DFT results

| formula | symmetry | case | method | isotropic ¹¹B hyperfine coupling a [MHz] | axial ¹¹B hyperfine coupling b (A∥ = a + 2b) [MHz] | quadrupole coupling eQVzz/h of ¹¹B [MHz] | net spin on the atom (in its Voronoi cell) [electrons] |
|---|---|---|---|---|---|---|---|
| BN | F-43m | Cr on B's site, charge +1, spin 1, about Td symmetry, nucleus: B with 4 N at 1.56 to 1.57 Å, 4.43 Å from the atom with the most spin, mean of 12 alike | PBEsol on HSE06 geometries | -0.02 | 0.27 | 0.15 | 0.000 |